## film of a-Be$_{0.7}$Si$_{0.3}$O$_{1.3}$ on 4H-SiC
r2SCAN with hybrid band edges results
remark: a learned potential made the glass; this method failed a lab check: barrier for electrons
electron tunneling barrier: 2.31 eV